Computed values

According to r2SCAN on r2SCAN+rVV10 geometries, a C atom (in C2H6Al; bonded to 3 H and Al; C-Al 1.97 Å) of the adsorbed product of the step AlMe3 → AlMe2* + Me* on bare GaAs (110) substrate (coverage = 0.74/nm2) (remark: the product may have lower forms) has a Bader effective charge of carbon in the ground state of -0.71 e, a Bader charge on C in the core-hole state, including the charge of the hole of -1.41 e and an extra electrons in the adsorbate's Bader volumes with the core hole relative to the ground state (overestimate of charge transfer) of 0.21.